DFT results

## monoclinic CaTlI<sub>3</sub> (space group P2<sub>1</sub>/m, no. 11), freestanding sheet, 1L nanosheet
HSE06 results
CBM depth below vacuum: 2.40 eV

## rhombohedral Na<sub>2</sub>TiTeO<sub>6</sub> (space group R-3, no. 148), (11-20) surface plane, 8.1 Å thick film
r²SCAN+D3(BJ)-ATM results
CBM depth below vacuum: 4.73 eV

## orthorhombic YGe<sub>2</sub>NbO<sub>6</sub> (space group Amm2, no. 38), (010) surface plane, 12.4 Å thick film
LDA results
CBM depth below vacuum: 3.52 eV

## monoclinic AsSBr (space group P2<sub>1</sub>/m, no. 11), freestanding sheet, 3 monolayers
r²SCAN+D3(BJ)-ATM results
CBM depth below vacuum: 4.83 eV

## Ni2Ge3O8 (space group C2/m), (110) surface, 9.8 Å film
HSE03 results
CBM depth below vacuum: 4.24 eV

## monoclinic Bi<sub>3</sub>GaO<sub>6</sub> (space group P2<sub>1</sub>/c, no. 14), (001) surface plane, 16.2 Å thick film
HISS+SOC results
remark: doubtful: the cells may differ in a second way, such as a distortion that only some of them made, so their differences needn't come from the stated change
CBM depth below vacuum: 2.80 eV

## orthorhombic Nb<sub>2</sub>WRuO<sub>8</sub> (space group Cmmm, no. 65), (010) surface plane, 3.4 Å thick film
HSE06 results
remark: doubtful
CBM depth below vacuum: 6.03 eV

## PbCuF4 (space group C2/m), (010) surface, 8.6 Å film
PBEsol results
CBM depth below vacuum: 6.94 eV

## rhombohedral In<sub>3</sub>Al<sub>2</sub>Sb<sub>5</sub> (space group R3m, no. 160), (11-20) surface plane, 9.0 Å thick film
optB86b-vdW results
CBM depth below vacuum: 4.04 eV

## monoclinic GeSiO<sub>4</sub> (space group Pc, no. 7), (010) surface plane, 7.1 Å thick film
r2SCAN results
CBM depth below vacuum: 4.65 eV

## rhombohedral NiGeO<sub>3</sub> (space group R-3, no. 148), (11-20) surface plane, 7.4 Å thick film
PBEsol results
CBM depth below vacuum: 5.78 eV

## trigonal Na3InCl6 (space group P-31c), (0001) surface, 6.2 Å film
r2SCAN results
CBM depth below vacuum: 2.47 eV

## Ga<sub>2</sub>TeS, neutral sulfur antisite on the tellurium site in a sheet, 32-atom supercell
HISS results
remark: doubtful
CBM depth below vacuum: 3.94 eV

## CdO (space group P63/mmc), (0001) surface, 4.7 Å film
HSE06 results
CBM depth below vacuum: 4.14 eV

## Ge3Si (space group Pmm2), (010) surface, 19.5 Å film, hydrogen-capped
LDA results
CBM depth below vacuum: 3.40 eV

## InGaS2 (space group P21/m), (010) surface, 5.5 Å film
PBEsol results
CBM depth below vacuum: 3.68 eV

## tetragonal Ba<sub>2</sub>Ca<sub>2</sub>SbBiS (space group I4mm, no. 107), (100) surface plane, 10.4 Å thick film
PBEsol results
CBM depth below vacuum: 1.98 eV

## rhombohedral Ga<sub>2</sub>Al<sub>2</sub>NP<sub>3</sub> (space group R3m, no. 160), (11-20) surface plane, 5.5 Å thick film
PBEsol results
CBM depth below vacuum: 4.75 eV

## SrPS4 (space group P-1), (010) surface, 12.7 Å film
PBEsol results
CBM depth below vacuum: 4.22 eV

## orthorhombic BeZnS<sub>2</sub> (space group Pmc2<sub>1</sub>, no. 26), (010) surface plane, 18.8 Å thick film
LDA results
CBM depth below vacuum: 3.26 eV

## rhombohedral CsLaTe<sub>2</sub> (space group R-3m, no. 166), (11-20) surface plane, 11.7 Å thick film
HSEsol results
CBM depth below vacuum: 2.52 eV

## monoclinic Pb<sub>3</sub>Zn<sub>2</sub>S<sub>5</sub> (space group C2/m, no. 12), (010) surface plane, 6.1 Å thick film
r2SCAN results
CBM depth below vacuum: 4.17 eV

## monoclinic Fr<sub>2</sub>Na<sub>3</sub>I<sub>5</sub> (space group C2/m, no. 12), (010) surface plane, 7.4 Å thick film
r2SCAN results
CBM depth below vacuum: 1.74 eV

## hexagonal YFBr<sub>2</sub> (space group P6<sub>3</sub>/mmc, no. 194), freestanding sheet, 3 monolayers
HSE06+D3 results
CBM depth below vacuum: 3.14 eV

## monoclinic Zn<sub>5</sub>SSe<sub>2</sub>Te<sub>2</sub> (space group Cm, no. 8), (010) surface plane, 8.2 Å thick film
r2SCAN results
CBM depth below vacuum: 3.36 eV

## trigonal Pb<sub>3</sub>Sn<sub>3</sub>S<sub>2</sub>Se<sub>4</sub> (space group P-3m1, no. 164), (10-10) surface plane, 7.3 Å thick film
r2SCAN results
CBM depth below vacuum: 4.13 eV

## trirutile-type nickel tantalate, (001) surface plane, 9.0 Å thick film
HSEsol results
CBM depth below vacuum: 4.51 eV

## MgZn2Te3 (space group Cmc21), (010) surface, 11.4 Å film
r2SCAN results
CBM depth below vacuum: 3.18 eV

## Hg3SeTe2 (space group I-4m2), (100) surface, 6.8 Å film
PBEsol results
CBM depth below vacuum: 4.39 eV

## Hf2CN4 (space group P-3m1), (10-11) surface, 8.5 Å film
vdW-DF-C09 results
CBM depth below vacuum: 2.91 eV

## rhombohedral CaTlSCl (space group R3m, no. 160), freestanding sheet, 2 monolayers
LDA results
remark: doubtful
CBM depth below vacuum: 6.22 eV

## monoclinic Hf<sub>5</sub>SSe<sub>9</sub> (space group Cm, no. 8), freestanding sheet, 1L nanosheet
rev-vdW-DF2 results
CBM depth below vacuum: 5.16 eV